DFT results

B20 CoSi (P2_13), Ru_Co by PBEsol (remark: not checked against measurements) -> lowest eigenvalue of the elastic dipole tensor (positive for lattice expansion) 8.3 eV, middle principal value of the elastic dipole tensor Pij (positive = expands the crystal) 8.3 eV, largest principal value of the elastic dipole tensor (positive for lattice expansion) 8.6 eV
Si-I, Pd_Si, most stable geometry for each charge state by r2SCAN (remark: the spin is unsure) -> lowest principal elastic dipole moment at charge 0 (positive sign: defect expands the lattice) -5.7 eV, second-largest principal component of the elastic dipole tensor for charge state 0 (positive if the defect expands the lattice) -5.7 eV, maximum eigenvalue of the elastic dipole tensor Pij for q = 0 (positive = expansive) 8.2 eV
sapphire (Al2O3), Ge_Al–H_i pair, most stable geometry for each charge state by r2SCAN (remark: not checked against measurements) -> P_min (q = -2, EF at VBM), lowest principal value of the elastic dipole tensor Pij (P > 0 for expansion) 14.6 eV, intermediate principal component of the defect elastic dipole in charge state -2, Fermi energy at the valence-band maximum, positive for a defect that expands the host 38.0 eV, largest eigenvalue of the defect force-dipole tensor at charge -2, with the Fermi level at the valence band edge (positive when the defect expands the lattice) 38.0 eV
m-HfO2, Mg_Hf–Vac_O pair, most stable geometry for each charge state by HSE06 (remark: not checked against measurements) -> P_min (q = -2, EF at VBM), lowest principal value of the elastic dipole tensor Pij (P > 0 for expansion) -4.9 eV, intermediate principal component of the defect elastic dipole in charge state -2, Fermi energy at the valence-band maximum, positive for a defect that expands the host -3.0 eV, largest eigenvalue of the defect force-dipole tensor at charge -2, with the Fermi level at the valence band edge (positive when the defect expands the lattice) 6.1 eV
bixbyite In2O3, Al_i, ground-state configuration along the migration path by HSE06 (remark: not checked against measurements) -> P_min (q = +3, EF at VBM), lowest principal value of the elastic dipole tensor Pij (P > 0 for expansion) 19.9 eV, intermediate principal component of the defect elastic dipole in charge state +3, Fermi energy at the valence-band maximum, positive for a defect that expands the host 21.5 eV, largest eigenvalue of the defect force-dipole tensor at charge +3, with the Fermi level at the valence band edge (positive when the defect expands the lattice) 25.0 eV
rutile GeO2, Vac_O–Vac_O pair, most stable geometry for each charge state by HSE06 (remark: not checked against measurements) -> lowest principal elastic dipole moment at charge 0 (positive sign: defect expands the lattice) -7.3 eV, second-largest principal component of the elastic dipole tensor for charge state 0 (positive if the defect expands the lattice) 4.8 eV, maximum eigenvalue of the elastic dipole tensor Pij for q = 0 (positive = expansive) 10.0 eV
3C-SiC (F-43m), Au_i, ground-state configuration along the migration path by r2SCAN (remark: not checked against measurements) -> P_min (q = +1, EF at VBM), lowest principal value of the elastic dipole tensor Pij (P > 0 for expansion) 24.5 eV, intermediate principal component of the defect elastic dipole in charge state +1, Fermi energy at the valence-band maximum, positive for a defect that expands the host 25.3 eV, largest eigenvalue of the defect force-dipole tensor at charge +1, with the Fermi level at the valence band edge (positive when the defect expands the lattice) 25.9 eV
beta-Si3N4, P_Si–H_i pair, most stable geometry for each charge state by HSE06 (remark: the pair may not be bound; not checked against measurements) -> P_min (q = +2, EF at VBM), lowest principal value of the elastic dipole tensor Pij (P > 0 for expansion) -4.0 eV, intermediate principal component of the defect elastic dipole in charge state +2, Fermi energy at the valence-band maximum, positive for a defect that expands the host -0.5 eV, largest eigenvalue of the defect force-dipole tensor at charge +2, with the Fermi level at the valence band edge (positive when the defect expands the lattice) 1.2 eV
anatase (TiO2), H_i, ground-state configuration along the migration path by r2SCAN (remark: a rival form or path lies close; not checked against measurements) -> P_min (q = +1, EF at VBM), lowest principal value of the elastic dipole tensor Pij (P > 0 for expansion) 2.3 eV, intermediate principal component of the defect elastic dipole in charge state +1, Fermi energy at the valence-band maximum, positive for a defect that expands the host 3.5 eV, largest eigenvalue of the defect force-dipole tensor at charge +1, with the Fermi level at the valence band edge (positive when the defect expands the lattice) 4.7 eV
θ-CuAl2, vanadium substitutional on Al by PBEsol (remark: not checked against measurements) -> lowest eigenvalue of the elastic dipole tensor (positive for lattice expansion) -3.8 eV, middle principal value of the elastic dipole tensor Pij (positive = expands the crystal) -2.5 eV, largest principal value of the elastic dipole tensor (positive for lattice expansion) -1.9 eV
monoclinic ZrO2, N_O–Vac_O pair, most stable geometry for each charge state by DD-r2SCAN (remark: the supercell may bias an open shell's anisotropy; not checked against measurements) -> lowest principal elastic dipole moment at charge 0 (positive sign: defect expands the lattice) -0.9 eV, second-largest principal component of the elastic dipole tensor for charge state 0 (positive if the defect expands the lattice) 0.2 eV, maximum eigenvalue of the elastic dipole tensor Pij for q = 0 (positive = expansive) 1.9 eV
HfZrO4 (Pc), Au_Hf, alloy with ordered site occupancies, energetically preferred defect structure taken separately for each charge by r2SCAN (remark: not checked against measurements) -> P_min (q = +1, EF at VBM), lowest principal value of the elastic dipole tensor Pij (P > 0 for expansion) -3.2 eV, intermediate principal component of the defect elastic dipole in charge state +1, Fermi energy at the valence-band maximum, positive for a defect that expands the host 4.4 eV, largest eigenvalue of the defect force-dipole tensor at charge +1, with the Fermi level at the valence band edge (positive when the defect expands the lattice) 10.3 eV
wurtzite AlN (P63mc), O on N's site next to Si on Al's site, in its lowest form at each charge by DD-r2SCAN (remark: not checked against measurements) -> P_min (q = -1, EF at VBM), lowest principal value of the elastic dipole tensor Pij (P > 0 for expansion) 0.3 eV, intermediate principal component of the defect elastic dipole in charge state -1, Fermi energy at the valence-band maximum, positive for a defect that expands the host 2.6 eV, largest eigenvalue of the defect force-dipole tensor at charge -1, with the Fermi level at the valence band edge (positive when the defect expands the lattice) 10.8 eV
rutile SnO2 (P4_2/mnm), Vac_Sn, most stable geometry for each charge state by r2SCAN (remark: the same atoms are lower as another defect; a doubtful state; the spin is unsure; not checked against measurements) -> lowest principal elastic dipole moment at charge 0 (positive sign: defect expands the lattice) -5.3 eV, second-largest principal component of the elastic dipole tensor for charge state 0 (positive if the defect expands the lattice) 4.6 eV, maximum eigenvalue of the elastic dipole tensor Pij for q = 0 (positive = expansive) 18.7 eV
zinc-blende SiGe (F-43m), interstitial F next to interstitial H, an ordered alloy, in its lowest form at each charge by DD-r2SCAN (remark: not checked against measurements) -> lowest principal elastic dipole moment at charge 0 (positive sign: defect expands the lattice) 8.5 eV, second-largest principal component of the elastic dipole tensor for charge state 0 (positive if the defect expands the lattice) 8.5 eV, maximum eigenvalue of the elastic dipole tensor Pij for q = 0 (positive = expansive) 11.2 eV
bixbyite Sc2O3, Vac_O–Vac_O pair, most stable geometry for each charge state by HSE06 (remark: the supercell may bias an open shell's anisotropy; not checked against measurements) -> P_min (q = -1, EF at VBM), lowest principal value of the elastic dipole tensor Pij (P > 0 for expansion) -0.4 eV, intermediate principal component of the defect elastic dipole in charge state -1, Fermi energy at the valence-band maximum, positive for a defect that expands the host 1.4 eV, largest eigenvalue of the defect force-dipole tensor at charge -1, with the Fermi level at the valence band edge (positive when the defect expands the lattice) 4.2 eV
wurtzite GaN (P6_3mc), Ti_i, ground-state configuration along the migration path by r2SCAN (remark: the supercell may bias an open shell's anisotropy; not checked against measurements) -> P_min (q = +3, EF at VBM), lowest principal value of the elastic dipole tensor Pij (P > 0 for expansion) 14.0 eV, intermediate principal component of the defect elastic dipole in charge state +3, Fermi energy at the valence-band maximum, positive for a defect that expands the host 24.6 eV, largest eigenvalue of the defect force-dipole tensor at charge +3, with the Fermi level at the valence band edge (positive when the defect expands the lattice) 24.9 eV
alpha-quartz SiO2 (P3_221), N_O–F_i pair, most stable geometry for each charge state by DD-r2SCAN (remark: not checked against measurements) -> lowest principal elastic dipole moment at charge 0 (positive sign: defect expands the lattice) 0.0 eV, second-largest principal component of the elastic dipole tensor for charge state 0 (positive if the defect expands the lattice) 2.9 eV, maximum eigenvalue of the elastic dipole tensor Pij for q = 0 (positive = expansive) 5.0 eV
wurtzite ZnO (P6_3mc), Ga_Zn, most stable geometry for each charge state by HSE06 (remark: not checked against measurements) -> P_min (q = +1, EF at VBM), lowest principal value of the elastic dipole tensor Pij (P > 0 for expansion) 0.1 eV, intermediate principal component of the defect elastic dipole in charge state +1, Fermi energy at the valence-band maximum, positive for a defect that expands the host 1.2 eV, largest eigenvalue of the defect force-dipole tensor at charge +1, with the Fermi level at the valence band edge (positive when the defect expands the lattice) 1.2 eV
alpha-Ti (P6_3/mmc), In_Ti–Vac_Ti pair, ground-state configuration along the migration path by PBEsol (remark: a rival form or path lies close; this method missed its lab check) -> lowest eigenvalue of the elastic dipole tensor (positive for lattice expansion) -3.3 eV, middle principal value of the elastic dipole tensor Pij (positive = expands the crystal) -1.7 eV, largest principal value of the elastic dipole tensor (positive for lattice expansion) -0.9 eV
body-centered cubic W, F_i, ground-state configuration along the migration path by r2SCAN (remark: the same calculation in PBEsol missed its lab check) -> lowest eigenvalue of the elastic dipole tensor (positive for lattice expansion) 21.6 eV, middle principal value of the elastic dipole tensor Pij (positive = expands the crystal) 21.6 eV, largest principal value of the elastic dipole tensor (positive for lattice expansion) 23.0 eV
C (Fd-3m), Y_C, most stable geometry for each charge state by DD-r2SCAN -> lowest principal elastic dipole moment at charge 0 (positive sign: defect expands the lattice) 35.0 eV, second-largest principal component of the elastic dipole tensor for charge state 0 (positive if the defect expands the lattice) 48.5 eV, maximum eigenvalue of the elastic dipole tensor Pij for q = 0 (positive = expansive) 66.8 eV
cuprite Cu2O, Cl_O, most stable geometry for each charge state by r2SCAN (remark: not checked against measurements) -> P_min (q = +1, EF at VBM), lowest principal value of the elastic dipole tensor Pij (P > 0 for expansion) 13.3 eV, intermediate principal component of the defect elastic dipole in charge state +1, Fermi energy at the valence-band maximum, positive for a defect that expands the host 13.8 eV, largest eigenvalue of the defect force-dipole tensor at charge +1, with the Fermi level at the valence band edge (positive when the defect expands the lattice) 13.8 eV
InGaZnO4 (P2/m), Al_Zn–Li_Zn pair, ordered cations, ground-state configuration in each charge state by DD-r2SCAN (remark: not checked against measurements) -> lowest principal elastic dipole moment at charge 0 (positive sign: defect expands the lattice) -10.5 eV, second-largest principal component of the elastic dipole tensor for charge state 0 (positive if the defect expands the lattice) -9.1 eV, maximum eigenvalue of the elastic dipole tensor Pij for q = 0 (positive = expansive) -8.1 eV